Simulation summary

The reaction C6H9* + H2O → BuCCH + OH* at a full inhibitor layer of 1-hexyne (bound by BuCCH → C6H9* + ½ H2; 6.3 per nm²) on pristine Ru(0001) (1.57 nm² cell) was studied in optB88-vdW//r2SCAN+rVV10 (remark: r2SCAN+rVV10 missed its lab check on layers' densities and losses; a higher saddle may lie on the way; a lower path may exist), where its reaction barrier from the adsorbed state equals 1.50 eV and its ΔE‡ relative to the separated reactants equals 1.33 eV.

The reaction N-H* + RuO4 → N-RuO3(OH)* (with one of the surface's N pulled off it and onto the Ru in the product's settled form) on aminated monoclinic HfO2(001), with 3.8 bridging NH2 and 3.8 bridging OH per nm² (1.06 nm² cell) was studied in optB88-vdW//r2SCAN+rVV10 (remark: r2SCAN+rVV10 missed its lab check on barriers; includes a rearrangement of the surface; the slab has a lower form), where its reaction barrier from the adsorbed state equals 1.60 eV.